DFT results

DFT-LDA gives polar orthorhombic (Pca21) HfO2 with Y on 12.5% of the cation sites and Nb on 12.5% of the cation sites (stress-free, one quasi-random Hf24Y4Nb4O64 cell) (remark: not checked against measurements) a ⟨ε∞⟩ of 5.34.
r²SCAN+rVV10 predicts that lanthanum-doped tetragonal HfO₂ (space group P42/nmc) with La on 12.5% of its cation sites and compensating vacancies on 3.12% of its O sites (no applied stress, one SQS realization with cell contents Hf₂₈La₄O₆₂) (remark: not checked against measurements; the tetragonal cell is distorted, and is tetragonal only on average; nearer to cubic than to tetragonal) has a ⟨ε∞⟩ of 4.69.
r²SCAN+rVV10 predicts that P21/c HfO₂ co-doped with 3.12% Sc on the cation sublattice and 1.56% H on the anion sublattice (no applied stress, one SQS realization with cell contents Hf₃₁ScO₆₃H) (remark: not checked against measurements) has a ⟨ε∞⟩ of 4.58.
r2SCAN meta-GGA gives beryllium-doped tetragonal HfO₂ (space group P42/nmc) with Be on 3.12% of its cation sites and compensating vacancies on 1.56% of its O sites (in-plane lattice fixed to the polar phase's (111) plane at +2% biaxial strain, most stable orientation of this phase, one Hf₃₁BeO₆₃ special quasirandom structure) (remark: not checked against measurements; the tetragonal cell is distorted, and is tetragonal only on average) a ⟨ε∞⟩ of 4.61.
DFT-LDA gives monoclinic (P21/c) HfO2 with Y on 12.5% of the cation sites and Ta on 12.5% of the cation sites (stress-free, one quasi-random Hf24Y4Ta4O64 cell) (remark: not checked against measurements) a ⟨ε∞⟩ of 5.05.
HSE06 hybrid DFT predicts that cation–anion co-doped tetragonal Hf₀.₅Zr₀.₅O₂ (P42/nmc) with Gd on 6.25% of cation sites and F on 3.12% of anion sites (no applied stress, one SQS realization with cell contents Hf₁₅Zr₁₅Gd₂O₆₂F₂) (remark: not checked against measurements; the tetragonal cell is distorted, and is tetragonal only on average) has a ⟨ε∞⟩ of 4.48.
DFT (PBEsol) gives tetragonal (P42/nmc) HfO2 with Y on 12.5% of the cation sites and compensating vacancies on 3.12% of the O sites, with the dopants filling adjacent cation planes in turn, normal to the polar phase's a axis (fully relaxed Hf₂₈Y₄O₆₂ supercell) (remark: not checked against measurements; the tetragonal cell is distorted, and is tetragonal only on average) a ⟨ε∞⟩ of 5.01.
DFT-LDA predicts that P21/c Hf₀.₅Zr₀.₅O₂ with 12.5% of the cations replaced by Er, charge-balanced by O vacancies at 3.12% site concentration (no applied stress, one SQS realization with cell contents Hf₁₄Zr₁₄Er₄O₆₂) (remark: not checked against measurements) has a ⟨ε∞⟩ of 4.98.
HSE06 hybrid DFT gives polar orthorhombic (Pca21) Hf₀.₅Zr₀.₅O₂ with Co on 6.25% of the cation sites and compensating vacancies on 3.12% of the O sites (no applied stress, one SQS realization with cell contents Hf₁₅Zr₁₅Co₂O₆₂) (remark: not checked against measurements) a ⟨ε∞⟩ of 4.49.
r2SCAN meta-GGA predicts that charge-compensated Y/Gd co-doped polar orthorhombic HfO₂ (Pca2_1) with Y on 3.12% and Gd on 3.12% of cation sites and vacancies on 1.56% of O sites (no applied stress, one SQS realization with cell contents Hf₃₀YGdO₆₃) (remark: not checked against measurements) has a ⟨ε∞⟩ of 4.65.
r2SCAN meta-GGA gives tetragonal (P42/nmc) HfO2 with Sc on 6.25% of the cation sites and F on 3.12% of the anion sites (stress-free, one quasi-random Hf30Sc2O62F2 cell) (remark: not checked against measurements) a ⟨ε∞⟩ of 4.65.
DFT-LDA predicts that gallium-doped tetragonal Hf₀.₅Zr₀.₅O₂ (space group P42/nmc) with Ga on 12.5% of its cation sites and compensating vacancies on 3.12% of its O sites (in-plane lattice fixed to the polar phase's (001) plane at +2% biaxial strain, most stable orientation of this phase, one Hf₁₄Zr₁₄Ga₄O₆₂ special quasirandom structure) (remark: not checked against measurements; the tetragonal cell is distorted, and is tetragonal only on average) has a ⟨ε∞⟩ of 5.11.